| formula | system | method | remark | F–Si bond-stretching force constant (closest Si atom among the neighbours of F and of its original site) [eV/Å²] | F–Si bond-stretching force constant (2nd to 4th closest Si atoms among the neighbours of F and of its original site) [eV/Å²] |
|---|---|---|---|---|---|
| diamond cubic silicon | F on a lattice site (FSi), charge +1, F relaxed off the site | r2SCAN | rough, as an atom is too loosely held to be harmonic | 19.5 | 0.3 |